Computed values

formula	case	method	remark	result
gas-phase reaction CH3CH2OH + Si(CH3)(OSiH3)3 → CH4 + Si(OSiH3)3(OCH2CH3)	second reactant: a molecular model of a methyl; surface modeled: a low-k organosilicate	ωB97M-V//ωB97X-D3(BJ)	-	Eckart tunneling correction factor for the highest transition state at 100 °C 3.2; Eckart tunneling correction factor for the highest transition state at 200 °C 1.9; Eckart tunneling correction factor for the highest transition state at 300 °C 1.5; Eckart tunneling correction factor for the highest transition state at 400 °C 1.4
homogeneous gas-phase protolytic reaction between NbF5 and HCOOH producing Nb(HCOO)F4 and HF	-	ωB97M-V//ωB97X-D3(BJ)	-	Eckart tunneling correction factor for the highest transition state at 100 °C 1; Eckart tunneling correction factor for the highest transition state at 200 °C 1; Eckart tunneling correction factor for the highest transition state at 300 °C 1; Eckart tunneling correction factor for the highest transition state at 400 °C 1
the gas-phase reaction Ru(C2H5)Cp(CO)2 + Si(OH)(OSiH3)3 → RuCp(OH)(CO)2 + Si(OSiH3)3(CH2CH3)	second reactant: a molecular model of a lone silanol; surface modeled: silica	ωB97M-V//ωB97X-D3(BJ)	-	Eckart tunneling correction factor for the highest transition state at 100 °C 1; Eckart tunneling correction factor for the highest transition state at 200 °C 1; Eckart tunneling correction factor for the highest transition state at 300 °C 1; Eckart tunneling correction factor for the highest transition state at 400 °C 1
conversion of Ir(acac)(CO)2 to Ir(SiH2Cl)(acac)Cl(CO)2 by vapor-phase oxidative addition of SiH2Cl2	acac: acetylacetonate	ωB97M-V//ωB97X-D3(BJ)	-	Eckart tunneling correction factor for the highest transition state at 100 °C 1; Eckart tunneling correction factor for the highest transition state at 200 °C 1; Eckart tunneling correction factor for the highest transition state at 300 °C 1; Eckart tunneling correction factor for the highest transition state at 400 °C 1
gas-phase protolysis Ti(N(CH3)2)4 + NH3 → Ti(N(CH3)2)3(NH2) + HN(CH3)2	-	ωB97M-V//ωB97X-D3(BJ)	-	Eckart tunneling correction factor for the highest transition state at 100 °C 3.1; Eckart tunneling correction factor for the highest transition state at 200 °C 2; Eckart tunneling correction factor for the highest transition state at 300 °C 1.6; Eckart tunneling correction factor for the highest transition state at 400 °C 1.4
gas-phase oxidative addition of SiH2Cl2 to CuI to form Cu(SiH2Cl)ClI	-	ωB97M-V//ωB97X-D3(BJ)	-	Eckart tunneling enhancement factor at 100 °C for the highest TS of the reaction on the triplet surface 1; Eckart tunneling enhancement factor at 200 °C for the highest TS of the reaction on the triplet surface 1; Eckart tunneling enhancement factor at 300 °C for the highest TS of the reaction on the triplet surface 1; Eckart tunneling enhancement factor at 400 °C for the highest TS of the reaction on the triplet surface 1
gas-phase oxygen transfer CoCp(CO) + N2O → CoOCp(CO) + N2	-	ωB97M-V//ωB97X-D3(BJ)	-	Eckart tunneling correction factor for the highest transition state at 100 °C 1.1; Eckart tunneling correction factor for the highest transition state at 200 °C 1; Eckart tunneling correction factor for the highest transition state at 300 °C 1; Eckart tunneling correction factor for the highest transition state at 400 °C 1
gas-phase insertion pathway from SiH2Cl2 + SiCl2 to SiHCl2SiHCl2	-	ωB97M-V//ωB97X-D3(BJ)	-	Eckart tunneling correction factor for the highest transition state at 100 °C 1.2; Eckart tunneling correction factor for the highest transition state at 200 °C 1.1; Eckart tunneling correction factor for the highest transition state at 300 °C 1.1; Eckart tunneling correction factor for the highest transition state at 400 °C 1
the gas-phase silylation Ti(N(CH3)2)2Cl2 + SiH4 → Ti(N(CH3)2)(SiH3)Cl2 + HN(CH3)2	-	ωB97M-V//ωB97X-D3(BJ)	-	Eckart tunneling correction factor for the highest transition state at 100 °C 4.1; Eckart tunneling correction factor for the highest transition state at 200 °C 2.3; Eckart tunneling correction factor for the highest transition state at 300 °C 1.7; Eckart tunneling correction factor for the highest transition state at 400 °C 1.5
gas-phase ligand exchange NiCp2 + Al(CH3)3 → Ni(CH3)Cp + Al(CH3)2Cp	-	ωB97M-V//ωB97X-D3(BJ)	-	Eckart tunneling correction factor for the highest transition state at 100 °C 1; Eckart tunneling correction factor for the highest transition state at 200 °C 1; Eckart tunneling correction factor for the highest transition state at 300 °C 1; Eckart tunneling correction factor for the highest transition state at 400 °C 1
the gas-phase oxidative addition Mo(CO)5 + CH4 → MoH(CH3)(CO)5	-	ωB97M-V//ωB97X-D3(BJ)	-	Eckart tunneling correction factor for the highest transition state at 100 °C 1.2; Eckart tunneling correction factor for the highest transition state at 200 °C 1.1; Eckart tunneling correction factor for the highest transition state at 300 °C 1.1; Eckart tunneling correction factor for the highest transition state at 400 °C 1.1
the gas-phase protolysis Rh(C2H4)2Cp + HCOOH → Rh(C2H4)2(HCOO) + CpH	-	ωB97M-V//ωB97X-D3(BJ)	-	Eckart tunneling correction factor for the highest transition state at 100 °C 5; Eckart tunneling correction factor for the highest transition state at 200 °C 2.6; Eckart tunneling correction factor for the highest transition state at 300 °C 1.9; Eckart tunneling correction factor for the highest transition state at 400 °C 1.6
the gas-phase reaction MoCl5 + Si(OH)2(OSiH3)2 → Mo(OSi(OH)(OSiH3)2)Cl4 + HCl	second reactant: a molecular model of a geminal silanol; surface modeled: silica	ωB97M-V//ωB97X-D3(BJ)	-	Eckart tunneling correction factor for the highest transition state at 100 °C 1; Eckart tunneling correction factor for the highest transition state at 200 °C 1; Eckart tunneling correction factor for the highest transition state at 300 °C 1; Eckart tunneling correction factor for the highest transition state at 400 °C 1
gas-phase reaction Al(CH3CH(CH3)O)(CH3)2 + Si(NH2)4 → Al(CH3CH(CH3)O)(CH3)(NH2) + Si(CH3)(NH2)3	second reactant: a molecular model of an amino group; surface modeled: silicon nitride	ωB97M-V//ωB97X-D3(BJ)	another of the model's groups binds in the highest saddle, which may lie too low	Eckart tunneling correction factor for the highest transition state at 100 °C 1; Eckart tunneling correction factor for the highest transition state at 200 °C 1; Eckart tunneling correction factor for the highest transition state at 300 °C 1; Eckart tunneling correction factor for the highest transition state at 400 °C 1
the gas-phase protolysis SiH2I2 + CH3OH → SiH2IOCH3 + HI	-	ωB97M-V//ωB97X-D3(BJ)	-	Eckart tunneling correction factor for the highest transition state at 100 °C 1; Eckart tunneling correction factor for the highest transition state at 200 °C 1; Eckart tunneling correction factor for the highest transition state at 300 °C 1; Eckart tunneling correction factor for the highest transition state at 400 °C 1
gas-phase formation of W(SiH3)Cl4 and SiH3Cl from WCl5 and Si2H6 by silylation	-	ωB97M-V//ωB97X-D3(BJ)	-	Eckart tunneling correction factor for the highest transition state at 100 °C 1; Eckart tunneling correction factor for the highest transition state at 200 °C 1; Eckart tunneling correction factor for the highest transition state at 300 °C 1; Eckart tunneling correction factor for the highest transition state at 400 °C 1
gas-phase ligand exchange between AlF3 and SiH2Cl2 to form AlHF2 and SiHCl2F	-	ωB97M-V//ωB97X-D3(BJ)	-	Eckart tunneling correction factor for the highest transition state at 100 °C 1; Eckart tunneling correction factor for the highest transition state at 200 °C 1; Eckart tunneling correction factor for the highest transition state at 300 °C 1; Eckart tunneling correction factor for the highest transition state at 400 °C 1
gas-phase reaction of CpNi(η³-C3H5) with Si2H6 to give CpNiH and CH2CHCH2SiH2SiH3	-	ωB97M-V//ωB97X-D3(BJ)	-	Eckart tunneling correction factor for the highest transition state on the singlet pathway at 100 °C 0.92; Eckart tunneling correction factor for the highest transition state on the singlet pathway at 200 °C 0.94; Eckart tunneling correction factor for the highest transition state on the singlet pathway at 300 °C 0.95; Eckart tunneling correction factor for the highest transition state on the singlet pathway at 400 °C 0.95
gas-phase abstraction Ir(MeCp)(cod) + OH → Ir(cyclo[C(CH2)CHCHCHCH])(cod) + H2O	cod: 1,5-cyclooctadiene	ωB97M-V//ωB97X-D3(BJ)	-	Eckart tunneling correction factor for the highest transition state at 100 °C 1; Eckart tunneling correction factor for the highest transition state at 200 °C 1; Eckart tunneling correction factor for the highest transition state at 300 °C 1; Eckart tunneling correction factor for the highest transition state at 400 °C 1
gas-phase oxidative addition of SiH2Cl2 to RhCl(CO) to form Rh(SiH2Cl)Cl2(CO)	-	ωB97M-V//ωB97X-D3(BJ)	-	Eckart tunneling correction factor for the highest transition state on the singlet pathway at 100 °C 1; Eckart tunneling correction factor for the highest transition state on the singlet pathway at 200 °C 1; Eckart tunneling correction factor for the highest transition state on the singlet pathway at 300 °C 1; Eckart tunneling correction factor for the highest transition state on the singlet pathway at 400 °C 1
gas-phase ligand exchange between SiCl4 and SiH4 to form SiHCl3 and SiH3Cl	-	ωB97M-V//ωB97X-D3(BJ)	-	Eckart tunneling correction factor for the highest transition state at 100 °C 1; Eckart tunneling correction factor for the highest transition state at 200 °C 1; Eckart tunneling correction factor for the highest transition state at 300 °C 1; Eckart tunneling correction factor for the highest transition state at 400 °C 1
gas-phase ligand exchange Mo(CH2CHCH2)Cp(CO)2 + AlH3 → MoH(CH2CHCH2)(CO)2 + AlH2Cp	-	ωB97M-V//ωB97X-D3(BJ)	-	Eckart tunneling correction factor for the highest transition state at 100 °C 1; Eckart tunneling correction factor for the highest transition state at 200 °C 1; Eckart tunneling correction factor for the highest transition state at 300 °C 1; Eckart tunneling correction factor for the highest transition state at 400 °C 1
the gas-phase ligand exchange MoO2Cl2 + Si2H6 → MoH(O)2Cl + SiH3SiH2Cl	-	ωB97M-V//ωB97X-D3(BJ)	-	Eckart tunneling correction factor for the highest transition state at 100 °C 1; Eckart tunneling correction factor for the highest transition state at 200 °C 1; Eckart tunneling correction factor for the highest transition state at 300 °C 1; Eckart tunneling correction factor for the highest transition state at 400 °C 1
the gas-phase reaction SiCl3(CH2CH2CH3) + HOSiH2OSiH2OH → SiCl2(CH2CH2CH3)(OSiH2OSiH2OH) + HCl	path: proton relay through the neighboring OH; second reactant: a molecular model of a pair of neighbouring silanols; surface modeled: silica	ωB97M-V//ωB97X-D3(BJ)	-	Eckart tunneling correction factor for the highest transition state at 100 °C 1.1; Eckart tunneling correction factor for the highest transition state at 200 °C 1.1; Eckart tunneling correction factor for the highest transition state at 300 °C 1; Eckart tunneling correction factor for the highest transition state at 400 °C 1
gas-phase reaction Hf(CH3O)3Cp + SiF(OH)(OSiH3)2 → Hf(OSiF(OSiH3)2)(CH3O)2Cp + CH3OH	second reactant: a molecular model of a silanol beside a fluoride; surface modeled: silica	ωB97M-V//ωB97X-D3(BJ)	-	Eckart tunneling correction factor for the highest transition state at 100 °C 1; Eckart tunneling correction factor for the highest transition state at 200 °C 1; Eckart tunneling correction factor for the highest transition state at 300 °C 1; Eckart tunneling correction factor for the highest transition state at 400 °C 1
the gas-phase ligand exchange Ti(CH3)Cl3 + BH3 → TiHCl3 + BH2CH3	-	ωB97M-V//ωB97X-D3(BJ)	-	Eckart tunneling correction factor for the highest transition state at 100 °C 1; Eckart tunneling correction factor for the highest transition state at 200 °C 1; Eckart tunneling correction factor for the highest transition state at 300 °C 1; Eckart tunneling correction factor for the highest transition state at 400 °C 1
addition MoO2Br2(g) + N2H4(g) → MoO(NH2NH)(OH)Br2(g)	-	ωB97M-V//ωB97X-D3(BJ)	-	Eckart tunneling correction factor for the highest transition state at 100 °C 6.3; Eckart tunneling correction factor for the highest transition state at 200 °C 2.8; Eckart tunneling correction factor for the highest transition state at 300 °C 2; Eckart tunneling correction factor for the highest transition state at 400 °C 1.6
gas-phase ligand exchange between ZrF4 and SiH2Cl2 to form ZrClF3 and SiH2ClF	-	ωB97M-V//ωB97X-D3(BJ)	-	Eckart tunneling correction factor for the highest transition state at 100 °C 1; Eckart tunneling correction factor for the highest transition state at 200 °C 1; Eckart tunneling correction factor for the highest transition state at 300 °C 1; Eckart tunneling correction factor for the highest transition state at 400 °C 1
gas-phase reaction between Al(CH3)2Cl and atomic H yielding Al(CH3)2 and HCl by abstraction	-	ωB97M-V//ωB97X-D3(BJ)	-	Eckart tunneling correction factor for the highest transition state at 100 °C 1; Eckart tunneling correction factor for the highest transition state at 200 °C 1; Eckart tunneling correction factor for the highest transition state at 300 °C 1; Eckart tunneling correction factor for the highest transition state at 400 °C 1
gas-phase abstraction Rh(EtCp)(chd) + H → Rh(cyclo[C(CH2CH2)CHCHCHCH])(chd) + H2	chd: 1,3-cyclohexadiene	ωB97M-V//ωB97X-D3(BJ)	-	Eckart tunneling correction factor for the highest transition state at 100 °C 3.6; Eckart tunneling correction factor for the highest transition state at 200 °C 2.2; Eckart tunneling correction factor for the highest transition state at 300 °C 1.7; Eckart tunneling correction factor for the highest transition state at 400 °C 1.5
gas-phase reaction CoCp(CO) + HOSiH2OSiH2OH → CoH(OSiH2OSiH2OH)Cp(CO)	second reactant: a molecular model of a pair of neighbouring silanols; surface modeled: silica	ωB97M-V//ωB97X-D3(BJ)	-	Eckart tunneling correction factor for the highest transition state on the singlet pathway at 100 °C 2.9; Eckart tunneling correction factor for the highest transition state on the singlet pathway at 200 °C 1.9; Eckart tunneling correction factor for the highest transition state on the singlet pathway at 300 °C 1.5; Eckart tunneling correction factor for the highest transition state on the singlet pathway at 400 °C 1.3
homogeneous gas-phase protolytic reaction between In(CH3)3 and N2H4 producing In(NH2NH)(CH3)2 and CH4	-	ωB97M-V//ωB97X-D3(BJ)	-	Eckart tunneling correction factor for the highest transition state at 100 °C 7.1; Eckart tunneling correction factor for the highest transition state at 200 °C 3; Eckart tunneling correction factor for the highest transition state at 300 °C 2; Eckart tunneling correction factor for the highest transition state at 400 °C 1.7